Simulation summary

- BePO2N (Cc, No. 9): r2SCAN D_calc 2.81 g/cc, decomposition energy (negative if stable) -25 meV atom⁻¹, cohesive energy (E_coh) 5.61 eV atom⁻¹
- La2ZnGaI (P-6m2, No. 187): r2SCAN D_calc 6.31 g/cc, decomposition energy (negative if stable) -14 meV atom⁻¹, cohesive energy (E_coh) 3.64 eV atom⁻¹, total DOS at the Fermi energy 0.81 per eV per atom